Crystal; Space group; Case; experiment; Theory; Remark; Result
ZrNi4Ag; F-43m; -; -; PBEsol; -; "ρ 9.391 g/cc; mean nearest-neighbour distance 2.515 Å; lattice parameter along the a axis 6.745 Å; average Ag-site bond length (16 nearest neighbors) 2.827 Å"
Ga6TeS2Se3; P321; -1.2% biaxial strain in the (0001) plane; -; PBE+D3(BJ); -; "E(ε) − E(0) 2.747 meV per atom; mean in-plane normal stress in the tension-positive convention -1.413 GPa"
Ge3Si2C; P3m1; -0.5% biaxial strain in the (0001) plane; -; AM05; -; "density of states N(E) averaged over approximately EF ± 0.2 eV 0.095 states/eV per atom; E(ε) − E(0) 0.607 meV per atom; mean in-plane normal stress in the tension-positive convention -1.014 GPa"
tin ditelluride (SnTe2); -; nanosheet; -; r2SCAN; -; lowest optical-branch frequency at the BZ center (negative for an imaginary mode) 68.83 cm-1
NbW2S5Se; -; nanosheet, +1.5% uniaxial strain along a shortest lattice vector; -; PBE; doubtful; E_vac − EF 5.79 eV
TiNb3Co4; P4/mmm; +2% biaxial strain in the (001) plane; -; PBE; -; net magnetic moment μ 0.73 Bohr magnetons per atom
tetragonal PbTiO3; P4mm; -1.2% biaxial strain in the (110) plane; -; r2SCAN; -; "directionally averaged hole effective mass (harmonic mean) 0.520 m₀; E(ε) − E(0) 2.348 meV per atom; mean in-plane normal stress in the tension-positive convention -2.409 GPa"
LuScSi2O7; C2; -; -; AM05; doubtful: it includes the strain energy of another functional's geometry; enthalpy of formation -3.21 eV/atom
Ba2O3; I4_1md; -; -; MACE-MPA-0 (machine-learned potential); -; "shear modulus (VRH average) 16.77 GPa; isotropic Young's modulus in the Voigt–Reuss–Hill (VRH) scheme 45.84 GPa; elastic constant C11 90.36 GPa; elastic constant C12 22.82 GPa; elastic constant C13 51.26 GPa; elastic constant C33 95.05 GPa"
Cd4HgS5; I-4; -; -; PBEsol; -; bulk modulus 61 GPa
Nb2CN; P4/mmm; -1% biaxial strain in the (001) plane; -; PBEsol; -; "density of states N(E) averaged over approximately EF ± 0.2 eV 0.419 states/eV per atom; Fermi velocity averaged over the Fermi surface 7.950 10⁵ m/s; E(ε) − E(0) 5.496 meV per atom; mean in-plane normal stress in the tension-positive convention -8.071 GPa"
alpha-quartz silica; P3_121; -; band gap 8.9 eV (α-quartz); PBEsol; -; calculated band gap Eg 5.66 eV
GeZnTe2; R-3m; -; -; PBE; -; enthalpy of formation -0.12 eV/atom
HgZnS2; P3m1; -1% biaxial strain in the (11-20) plane; -; PBEsol; -; strain along the (11-20) plane normal 1.122 %
Ba5Ta2V2O15; P-3m1; -; -; PBE+U; -; average volume per atom 14.1 Å^3/atom
Hf3NbS8; P2/m; -1.5% uniaxial strain along [010]; -; r2SCAN+D3(BJ); -; average volume per atom 21.2 Å^3/atom
PbSi3Ge4; P-4m2; -; -; GFN1-xTB (tight binding); -; lowest optical-branch frequency at the BZ center (negative for an imaginary mode) 37.19 cm-1
IrNi3Si4; Cc; -; -; GFN1-xTB (tight binding); -; "shear modulus (VRH average) 43.05 GPa; isotropic Young's modulus in the Voigt–Reuss–Hill (VRH) scheme 114.0 GPa; νH 0.325; longitudinal wave speed cL in a polycrystal 4.864 km s⁻¹; aggregate shear-wave velocity VS 2.478 km s⁻¹; Debye characteristic temperature from elastic data 341.1 K"
zirconium nitride (ZrN); P6_3/mmc; -3% biaxial strain in the (0001) plane; -; PBEsol; -; strain along the (0001) plane normal 1.699 %
W3S5Se; Cm; -; -; PBE+D3(BJ); doubtful; "direction-averaged optical dielectric constant 12.01; mean long-wavelength refractive index 3.466"
Li5TaO5; C2/m; -; -; SevenNet-0 (machine-learned potential); -; enthalpy of formation -2.37 eV/atom
NaYBi6; P4/mmm; -3% biaxial strain in the (001) plane; -; PBEsol; -; strain along the (001) plane normal 3.995 %
tetragonal Ruddlesden-Popper Sr3Hf2O7; I4/mmm; -; -; MACE-MPA-0+D3(BJ) (machine-learned potential); -; average volume per atom 14.7 Å^3/atom
aluminium phosphate (AlPO4); P3_121; on the lattice of FePO4; -; PBE; doubtful; directionally averaged hole effective mass (harmonic mean) 3.332 m₀